Computed values

According to hybrid DFT (HSE06), the rhombohedral InAl4AsSb4(11-20) surface (#160) (6.5 Å film) has an average nearest-neighbor distance of 2.612 Å, a slab thickness d between the centres of the outermost atoms of 5.240 Å and a shortest interatomic contact of 2.418 Å.

At the DFT (PBEsol) level, a (100) film of AgZn2GaS4 (about 11 Å thick ({110} on the underlying tetragonal axes), with Te for the outermost S) shows an average nearest-neighbor distance of 2.318 Å, a vertical distance between the top and bottom atoms of 11.92 Å and a distance from a substituted site to the nearest host atom in the film of 2.463 Å.

According to DFT (PBEsol), the orthorhombic Ir3CoSi2(110) surface (#26) (10.4 Å film) has an average nearest-neighbor distance of 2.363 Å, a slab thickness d between the centres of the outermost atoms of 9.220 Å and a shortest interatomic contact of 2.307 Å.

According to DFT (PBEsol), a (100)-cut slab of FeRh2Ge (about 8 Å thick (on the ordered crystal's own axes), with Co for the outermost Fe) has an average nearest-neighbor distance of 2.494 Å, a vertical distance between the top and bottom atoms of 6.183 Å and a distance from a substituted site to the nearest host atom in the film of 2.479 Å.

At the DFT (r2SCAN) level, the monoclinic Y2Ni2Cu3(100) surface (#12) (8.8 Å film) shows an average nearest-neighbor distance of 2.518 Å, a slab thickness d between the centres of the outermost atoms of 6.999 Å and a shortest interatomic contact of 2.397 Å.

At the DFT (PBEsol) level, a (100)-cut slab of CaMg2Cu4 (about 8 Å thick (on the ordered crystal's own axes), with Ag for the outermost Cu) shows an average nearest-neighbor distance of 2.684 Å, a vertical distance between the top and bottom atoms of 6.427 Å and a distance from a substituted site to the nearest host atom in the film of 2.680 Å.

At the DFT (r2SCAN) level, the trigonal Sr2Ag6In(11-20) surface (#164) (12.3 Å film) shows an average nearest-neighbor distance of 2.895 Å, a slab thickness d between the centres of the outermost atoms of 11.89 Å and a shortest interatomic contact of 2.753 Å.

According to hybrid DFT (HSE06), the (010) surface of Mg3ZnO4 (Cm) (8.2 Å film) has an average nearest-neighbor distance of 1.921 Å, a slab thickness d between the centres of the outermost atoms of 6.533 Å and a shortest interatomic contact of 1.869 Å.

According to DFT (PBEsol), a (11-20)-cut slab of Mn3N (about 8 Å thick, with Fe for the outermost Mn) has an average nearest-neighbor distance of 2.009 Å, a vertical distance between the top and bottom atoms of 6.506 Å and a distance from a substituted site to the nearest host atom in the film of 1.851 Å.

At the DFT (r2SCAN) level, the tetragonal MgLu2Ge2(100) surface (#127) (14.1 Å film) shows an average nearest-neighbor distance of 2.718 Å, a slab thickness d between the centres of the outermost atoms of 12.95 Å and a shortest interatomic contact of 2.515 Å.

According to DFT (r2SCAN), the orthorhombic Pt6Ni5P(010) surface (#71) (10.4 Å film) has an average nearest-neighbor distance of 2.427 Å, a slab thickness d between the centres of the outermost atoms of 9.463 Å and a shortest interatomic contact of 2.309 Å.

At the DFT (r2SCAN) level, the monoclinic Sr2ZnAl3(010) surface (#8) (11.7 Å film) shows an average nearest-neighbor distance of 2.877 Å, a slab thickness d between the centres of the outermost atoms of 9.891 Å and a shortest interatomic contact of 2.646 Å.

At the DFT (PBEsol) level, a (001)-cut slab of NbGaF6 (about 13 Å thick (on the ordered crystal's own axes), with Cl for the outermost F) shows an average nearest-neighbor distance of 2.009 Å, a vertical distance between the top and bottom atoms of 13.40 Å and a distance from a substituted site to the nearest host atom in the film of 2.309 Å.

According to DFT (r2SCAN), the hexagonal CaCuSn(10-10) surface (#189) (6.4 Å film) has an average nearest-neighbor distance of 2.771 Å, a slab thickness d between the centres of the outermost atoms of 5.065 Å and a shortest interatomic contact of 2.680 Å.

At the hybrid DFT (HSE06) level, the monoclinic ScIn4N5(010) surface (#8) (3.5 Å film) shows an average nearest-neighbor distance of 2.024 Å, a slab thickness d between the centres of the outermost atoms of 2.553 Å and a shortest interatomic contact of 2.004 Å.

At the DFT (r2SCAN) level, the tetragonal Y5PtAu4(101) surface (#123) (13.9 Å film) shows an average nearest-neighbor distance of 2.945 Å, a slab thickness d between the centres of the outermost atoms of 13.05 Å and a shortest interatomic contact of 2.764 Å.